Calculated properties

the (221) cubic Os₂TaAl surface (Fm3̄m, no. 225) was studied in DFT-r2SCAN, where its work function equals 4.60 eV.

Within DFT-r2SCAN, the (130) surface of LaRhGa4 (Cmcm) is found to have a work function of 4.00 eV.

Within DFT-r2SCAN, the (101) tetragonal CaCu₂Si₂ surface (I4/mmm, no. 139) is found to have a work function of 2.71 eV.

the (112̄0) trigonal CuSn₂Sb₃ surface (P3m1, no. 156) was studied in r2SCAN+rVV10, where its work function equals 4.41 eV.

Within DFT-r2SCAN, the (201) tetragonal Zr₂Be₂Tl surface (P4/mbm, no. 127) is found to have a work function of 4.02 eV.

the (023) orthorhombic RbAu₃Cd₅ surface (Cmcm, no. 63) was studied in DFT-r2SCAN, where its work function equals 3.39 eV.

Within DFT-r2SCAN, the (011̄2) trigonal Au₂Al₃ surface (P3̄m1, no. 164) is found to have a work function of 4.66 eV.

the (201̄) monoclinic Ba₂Rh₂Sn surface (C2/c, no. 15) was studied in r2SCAN+rVV10, where its work function equals 2.74 eV.

The (210) surface of B2 FeRh (Pm-3m) was studied in DFT-r2SCAN, where its work function equals 4.27 eV.

Within DFT-r2SCAN, the (411) surface of CaMg8 (I4/mmm) is found to have a work function of 3.49 eV.

the (101̄7) rhombohedral SrCu₄As₂ surface (R3̄m, no. 166) was studied in r2SCAN+rVV10, where its work function equals 4.15 eV.

Within DFT-r2SCAN, the (211) orthorhombic HoFeCo surface (Imma, no. 74) is found to have a work function of 3.42 eV.

The (0001) surface of InZr4Te8 (R-3m) was studied in DFT-r2SCAN, where its work function equals 4.15 eV.

The (101) surface of V6Mo5Fe (Immm) was studied in DFT-r2SCAN, where its work function equals 4.00 eV.

Within r2SCAN+rVV10, the (001) orthorhombic Sc₂Te surface (Pnma, no. 62) is found to have a work function of 3.64 eV.

Within DFT-r2SCAN, the (011̄2) trigonal Sc₂NbN₃ surface (P3̄m1, no. 164) is found to have a work function of 2.49 eV.

Within DFT-r2SCAN, the (101) surface of NbCoSi (Pnma) (no spin) is found to have a work function of 4.04 eV.

the (011) orthorhombic BaCu₃Se₃ surface (Immm, no. 71) was studied in DFT-r2SCAN, where its work function equals 4.78 eV.

the (101̄0) hexagonal Hf₆RePb₂ surface (P6̄2m, no. 189) was studied in r2SCAN+rVV10, where its work function equals 4.18 eV.

Within DFT-r2SCAN, the (103) surface of Ag2NiF6 (P42/mnm) is found to have a work function of 7.11 eV.

The (010) surface of La4CoSn (C2/m) was studied in DFT-r2SCAN, where its work function equals 2.97 eV.

Within DFT-r2SCAN, the (111) cubic Fe₆Ga₂B surface (Fm3̄m, no. 225) is found to have a work function of 4.68 eV.

The (10-10) surface of β-Nb2N (P-31m) was studied in DFT-r2SCAN, where its work function equals 3.25 eV.

Within DFT-r2SCAN, the (201) orthorhombic CaAgZn surface (Pnma, no. 62) is found to have a work function of 3.20 eV.

The (112) surface of CsHg3Bi (Cmcm) was studied in r2SCAN+rVV10, where its work function equals 3.37 eV.

Within DFT-r2SCAN, the (11-22) surface of GdMn6Ge6 (P6/mmm) is found to have a work function of 3.99 eV.

Within DFT-r2SCAN, the (0001) hexagonal YRh₂Si surface (P6₃/mmc, no. 194) is found to have a work function of 2.96 eV.

the (100) perovskite CaNbO₃ surface was studied in DFT-PBEsol, where its work function equals 2.92 eV.

The (100) face of monoclinic VO₂ (vanadium(IV) oxide) (C2, no. 5) was studied in DFT-r2SCAN, where its work function equals 5.22 eV. As measured, VO2 (P21/c) has a work function of 4.81 eV.

Within r2SCAN+rVV10, the (210) orthorhombic Ru₂Si surface (Pnma, no. 62) is found to have a work function of 4.95 eV.

Within DFT-r2SCAN, the (110) surface of Al8GeO14 (Pmc21) is found to have a work function of 6.98 eV.

The (332) surface of Nb4NiGe (I422) (no spin) was studied in DFT-r2SCAN, where its work function equals 4.16 eV.